Simulation summary

formula & system & method & remark & bond length Ti-H [Å] & shortest bond length Ti-Si [Å] & longest bond length Ti-Si [Å] & bond length Ti-Si (to the adsorbate) [Å] \\
\hline
bare C54-TiSi2(001) & surface Ti atom (bonded to H and 8 Si, and to Si of the adsorbate; level with the adsorbate-free surface's top heavy atom) beside reacted SiH2Cl2 (split into SiH2 (on Si and Ti) and 2 × Cl (on Ti)), coverage 0.64 per nm² & r²SCAN+rVV10 & the thin slab distorts; the surface is metastable, as it has a lower form; other products may be lower & 1.93 & 2.57 & 2.90 & 2.66 \\